Simulation summary

Q: What does LC-ωPBE-D3(BJ)/SMD//B3LYP-D4 give for the aqueous cleavage of the Si-Ge bond of SiH2(GeH3)-GeH3 (a cluster model of SiGe) by F⁻ (3 further explicit waters, etchant at 1 mol/L, associative path) (remark: this method missed its lab check)?
A: The Gibbs free energy of the reactant complex relative to the separated reactants at 25 °C is 34.8 kJ mol⁻¹, the Gibbs free energy of the first transition state (Si-F bond formation) relative to the separated reactants at 25 °C is 66.1 kJ mol⁻¹, the relative free energy ΔG of the adduct IM1 at 25 °C (separated reactants taken as zero) is 60.3 kJ mol⁻¹, the ΔG of the second intermediate vs. separated reactants (bond broken, new group bound to the center, 25 °C) is 96.0 kJ mol⁻¹, the Gibbs free energy of intermediate 3 (bond cleaved, new group on the central atom) relative to the separated reactants at 25 °C is 92.5 kJ mol⁻¹ and the G(TS4) − G(separated reactants) for H transfer at 25 °C is 95.7 kJ mol⁻¹.

Q: What does CCSD(T)//ωB97X-D3(BJ) give for gas-phase MoH₂F₄ fragmenting into MoH₂F₃ and atomic fluorine (remark: not checked against measurements)?
A: The bond dissociation energy at 0 K is 3.66 eV.

Q: What does LC-ωPBE-D3(BJ)/SMD//B3LYP-D4 give for the reaction of Si(OH)₂(NH₂)(N(SiH₃)₂) with HF in water to yield SiF(OH)₂(NH₂) and SiH₃(NHSiH₃) (un-ionized molecules at 1 M in pure water, without explicit solvation) (remark: checked against only a few measurements; the continuum hydrates HF too weakly)?
A: The free-energy change ΔG from reactants to products at 25 °C is -72.1 kJ mol⁻¹.

Task: estimate the r²SCAN+rVV10//rev-vdW-DF2 result for CCHCH(O)CHCC* + O* → CCHCH(O)CCC* + OH* on Ru(10-11) (remark: not checked against measurements).
Answer: ΔE of reaction with adsorbates at infinite separation 0.94 eV

Task: estimate the r2SCAN meta-GGA result for Na on Ga's site in zinc-blende GaP (space group F-43m) (charge -2).
Answer: diagonal element of the isotropic on-site force-constant matrix of Na 5.9 eV/Å²

Q: What does r2SCAN meta-GGA give for an O atom (neighbours Ga at 1.84 Å (which has 3 O), Ga at 1.88 Å (5 O), Ga at 1.98 Å (3 O); 2.39 Å from the defect) at an O vacancy holding one H (charge 0; as H on metal; the missing O was bonded to 3 Ga; nearest metals Ga at 2.2 Å, Ga at 2.4 Å, Ga at 2.6 Å, Ga at 3.1 Å and Ga at 3.3 Å) in glassy Ga₂O₃ (remark: not checked against measurements; a learned potential made the glass; this form is never the stable one in HSE06)?
A: The ¹⁷O a_iso is -88.0 MHz, the principal ¹⁷O hyperfine coupling constant of smallest magnitude is -77.0 MHz, the ¹⁷O HFC tensor principal value of intermediate magnitude is -78.0 MHz and the principal ¹⁷O HFCC (largest in magnitude) is -108 MHz.

Task: estimate the HSE06 hybrid DFT result for interstitial O₂ in amorphous In-Zn-O (In:Zn = 2:1) (at a site beside a void where it rests at charge 0 as a triplet O2 molecule, with O bonded to Zn at 2.20 Å, and O bonded to Zn at 2.22 Å, Fermi level at the conduction band minimum, against O2 gas) (remark: a learned potential made the glass; not checked against measurements, and a related check on crystals missed; without dispersion; one site in one model; includes a lasting rearrangement of the glass).
Answer: charged-state formation energy (q = -1) 0.67 eV

Task: estimate the RPBE on r²SCAN+rVV10 geometries result for one Ga atom on free-standing monolayer h-BN with a six-atom hole (one ring) (remark: the same calculation in r2SCAN+rVV10 missed its lab check).
Answer: −ΔE_ads at the most stable site, relative to the free atom 3.82 eV and relative energy of the deepest site (zero: adatom on pristine sheet) -3.89 eV

Task: estimate the r2SCAN meta-GGA result for a defect pair of the oxygen interstitial and the oxygen interstitial in β-silicon nitride (charge -2, C1 symmetry, atom: the defect's O with the shorter distance to its nearest Si, with 2 Si as neighbours) (remark: the defect has a further local mode, which wasn't calculated).
Answer: Si-O-Si angle 111 °

Task: estimate the ωB97M-V//ωB97X-D3(BJ) result for gaseous Hf(MeCp)2Me⁻ (anion of: methylbis(methylcyclopentadienyl)hafnium).
Answer: spin multiplicity of the ground state 1

Task: estimate the LAK on r²SCAN geometries result for an O atom (bonded to 3 In and 1 Ga; 3.10 Å from the defect) at an O vacancy holding one H (charge +1; as H on metal; the missing O was bonded to 2 In and 2 Ga; nearest metals In at 2.2 Å, Ga at 2.4 Å, Ga at 2.4 Å, In at 2.8 Å and Ga at 3.4 Å) in amorphous InGaO_x (In/Ga = 1/1) (remark: such values missed their lab check; a learned potential made the glass).
Answer: ¹⁷O QCC (C_Q) -2.72 MHz

Task: estimate the harmonic transition-state theory on RPBE//rev-vdW-DF2 result for MoCl₄* + Al* → MoCl₃* + AlCl* on Mo(321) (remark: the barrier may be too low, as DFT didn't follow the whole path; a reactant or product has no intact minimum).
Answer: common logarithm of the rate constant of the forward reaction in s⁻¹ per site, at 200 °C and unit coverages 6.8, common logarithm of the rate constant of the forward reaction in s⁻¹ per site, at 300 °C and unit coverages 7.9 and common logarithm of the rate constant of the forward reaction in s⁻¹ per site, at 400 °C and unit coverages 8.6

Q: What does transition-state theory on r²SCAN-D4//PBE0-D3(BJ) with Lindemann falloff give for the gas-phase reaction Pt(CH3)2(CO)2 → Pt(CO)2 + C2H6 (remark: the same calculation in ωB97M-V missed its lab check on main-group rates)?
A: The base-10 logarithm of the reaction rate constant in s⁻¹ at 300 °C in N₂ at 100 Pa is -4.3.

Q: What does HISS give for a silver-on-hafnium substitution in monoclinic hafnium oxide (N↑ − N↓ equivalent to 1 μB at q = -2 and 0 μB at q = -3) (remark: the host also self-traps holes; such barriers missed their lab check, and real ones can be far lower)?
A: The Marcus hole-capture barrier, q = -3 is 0.96 eV.

Task: estimate the ωB97M-V/SMD//B3LYP-D4 result for the aqueous Si(NH₂)₃-NHBH₂ + OH⁻ reaction (Si–N cleavage, SiBN cluster model) (3 additional explicit water molecules, 1 M etchant, associative mechanism) (remark: this method missed its lab check; the change with temperature is unreliable; ωB97M-V's Si-N barriers are far below those from measured etch rates).
Answer: effective activation Gibbs energy at 80 °C (maximum rise above the lowest preceding minimum, reactants included) 80.3 kJ mol⁻¹ and log10 of the per-bond transition state theory rate in s⁻¹ at 80 °C in 1 M etchant 1.0

Task: estimate the LDA on r²SCAN+rVV10 geometries result for N dopant on the O site at the 180° (100) domain wall in orthorhombic Pca2_1 ZrO₂ (with the tetragonal pattern reversed and the polar layers in register, charge -1, defect at (0.25, 0.25, 0.25) of the non-polar parent's cell, 4-fold O site, one defect per 51 Å² of wall, wall moving with oxygen crossing the cation plane) (remark: not checked against measurements; uncorrected for its images' field, which can attract the wall).
Answer: migration barrier for the domain-wall step through the defect, easier direction 0.057 eV, activation energy for the domain wall to step through the defect (harder direction) 0.200 eV, overall activation energy for the domain wall to cross the defect, easier direction 0.252 eV and Ea for domain-wall motion past the defect (overall, hard direction) 0.254 eV

Q: What does RPBE//rev-vdW-DF2 give for the reaction SiFCH3* → CH3* + SiF* on Si-terminated Mo3Si(110)?
A: The ETS − EIS, with the adsorbed reactant as initial state is 1.09 eV.

Task: estimate the ωB97M-V//ωB97X-D3(BJ) result for gaseous Mo(OEt) (name: ethoxomolybdenum).
Answer: spin multiplicity of the ground state 6

Q: What does r²SCAN+rVV10 give for MeSO3H adsorbed on amorphous Si2N2O with 1.7 NH2, 3.4 OH and 3.4 NH per nm² (molecular adsorption, coverage 0.85 nm⁻²) (remark: not checked against measurements; one small patch, and a learned potential made the glass; the surface is metastable, as it has a lower form; at best metastable, as a reacted form is lower in r2SCAN+rVV10)?
A: The energy of adsorption, negative when adsorption is favorable is -1.15 eV.

Q: What does DD-PBE0 on HSE06 geometries give for an antimony-on-nitrogen substitution in wurtzite gallium nitride (charge +1, spin 1/2, about C1 symmetry, nucleus: Ga with 4 N at 1.92 to 1.95 Å, 4.98 Å from the atom with the most spin) (remark: the isotropic part lacks core polarization)?
A: The Fermi contact term for ⁶⁹Ga is 17.7 MHz and the anisotropic part (A∥ − a_iso)/2 of the ⁶⁹Ga hyperfine interaction is 3.61 MHz.

Task: estimate the B2GP-PLYP-D3(BJ)//ωB97X-D3(BJ) result for the gas-phase dissociative electron attachment e⁻ + FeI2(CO)3 → FeI(CO)3⁻ + I (remark: not checked against measurements; a ground state's spin is unsure; spin-contaminated).
Answer: thermochemical onset at 0 K -1.22 eV

Q: What does r²SCAN-D4//ωB97X-D3(BJ) give for dissociative electron attachment to gas-phase BOBr yielding Br⁻ and BO (remark: not checked against measurements)?
A: The thermochemical onset at 0 K is 1.01 eV.

Q: What does r²SCAN+rVV10 give for a C atom (bonded to 2 H, C and S) of intact adsorbed EtSH on hydroxylated anatase TiO2(001), with 4.7 terminal OH per nm² (coverage 0.78 per nm²) (remark: the real surface's full reconstruction is left out)?
A: The d(C–H) is 1.09 Å, the internuclear distance of the carbon-carbon bond is 1.52 Å, the d(C–S) is 1.83 Å and the vertical distance above the highest heavy atom of the adsorbate-free surface is 1.6 Å.

Q: What does harmonic transition-state theory on optB88-vdW//rev-vdW-DF2 give for the reaction Ta((CH3)3CN)(N(CH3)2)* → Ta(N(CH3)2)* + (CH3)3CN* on Si-terminated TaSi2(10-12) (remark: the same calculation in rev-vdW-DF2 missed its lab check on barriers)?
A: The log10 of the forward rate constant in s⁻¹ at 200 °C is -3.5, the log10 of the forward rate constant in s⁻¹ at 300 °C is -0.6, the log10 of the forward rate constant in s⁻¹ at 400 °C is 1.4 and the log10 of the backward rate constant in site⁻¹ s⁻¹ at 300 °C and unit coverages is 2.6.

Q: What does r2SCAN meta-GGA give for the antipolar Pbca phase of ZrO₂ with In and Nb substituted on 12.5% and 12.5% of the cation sites, respectively (zero stress, one Zr₂₄In₄Nb₄O₆₄ special quasirandom structure (SQS)) (remark: not checked against measurements)?
A: The ΔE relative to the polar Pca2_1 phase is -5.9 meV per formula unit.

Q: What does ωB97X-D3(BJ) give for gaseous Al(CF3)Cl2 (name: dichloro(trifluoromethyl)aluminium)?
A: The stockholder (Hirshfeld) charge on Al is 0.57 e, the Hirshfeld charge of the trifluoromethyl group is -0.23 e and the Hirshfeld net atomic charge on each chlorine is -0.17 e.

Q: What does ωB97M-V//ωB97X-D3(BJ) give for the gas-phase dissociation AlMe3(C2H4) → AlMe2(C2H4) + CH3 (remark: not checked against measurements)?
A: The bond dissociation energy at 0 K is 2.73 eV.

Q: What does vdW-DF2 give for Ta(NMe2)5 adsorbed on bare TiN(100) (coverage 0.86 per nm², intact) (remark: the same calculation in r2SCAN+rVV10 missed its lab check)?
A: The energy of adsorption, negative when adsorption is favorable is -0.69 eV.

Task: estimate the r2SCAN meta-GGA result for arsenic substituting for silicon at the Σ5 (310)[001] symmetric tilt grain boundary in fluorite NiSi₂ (areal solute density 1/0.92 nm⁻²) (remark: not checked against measurements; the fracture surfaces are metastable; the cut leaves faces that lie above the crystal's plain ones).
Answer: Rice-Wang ΔW_sep per solute, most favorable free-surface site on either side of the fracture (< 0 embrittling) -0.92 eV, ΔW_sep per unit area with the solute on its preferred fracture surface, at the most stable site -0.16 J m⁻² and surface segregation energy from a substitutional site in bulk NiSi₂, solute at its most stable site on either fracture surface (negative if bound) -1.57 eV

Q: What does r²SCAN ΔSCF on r²SCAN+rVV10 geometries give for a C atom (in C2H7NSi; bonded to 3 H and N; one of 2 alike) of the adsorbed product of the step O-H* + O-SiH(NMe2)2* → (O)2SiH(NMe2)* + HNMe2 (earlier: SiH(NMe2)3 binds at O-H and loses NMe2 as HNMe2) on amorphous SiO2 with 4.1 OH per nm² (coverage 0.69 per nm²) (remark: not checked against measurements; one small patch, and a learned potential made the glass; the surface is metastable, as it has a lower form; the product may have lower forms)?
A: The C 1s core-level shift relative to C bonded to 3 H and N in gas-phase SiH(NMe2)3 is 0.33 eV, the C 1s core-level shift in the initial-state approximation, referenced to C bonded to 3 H and N in gaseous HSi(NMe2)3 is 0.72 eV and the final-state (screening) part of the C 1s shift (relative to C bonded to 3 H and N in gaseous SiH(NMe2)3) is -0.39 eV.

Task: estimate the transition-state theory on optB88-vdW//r²SCAN+rVV10 result for the reaction Mo(CO)6 → Mo(CO)5* + CO* at a full inhibitor layer of trimethylamine (bound by NMe3 → C3H8N* + ½ H2; 3.4 per nm²) on bare W(110) (1.48 nm² cell, gas at 10 Pa) (remark: not checked against measurements; from a constrained structure, not a true saddle; other bonds change too; the inhibitors move aside, over an unknown barrier; the top may be a constrained point on the way into the layer; with estimated vibrations).
Answer: log10 of the site-normalised net rate (s⁻¹) at 150 °C, parallel reactions not considered -7.0, log10 of the site-normalised net rate (s⁻¹) at 250 °C, parallel reactions not considered -6.1 and log10 of the site-normalised net rate (s⁻¹) at 350 °C, parallel reactions not considered -5.4

Q: What does HSE06 hybrid DFT give for a hafnium-on-aluminum substitution in θ-alumina (lowest-energy configuration for each charge state) (remark: not checked against measurements)?
A: The lowest principal elastic dipole moment at charge -1 and EF = Ev (positive sign: defect expands the lattice) is 12.3 eV, the second-largest principal value of the elastic dipole tensor Pij at q = -1 with the Fermi level at the valence band edge (positive sign for expansion) is 17.2 eV and the most positive principal value of the elastic dipole tensor for charge state -1, Fermi level pinned at the VBM (positive for an expansive defect) is 19.1 eV.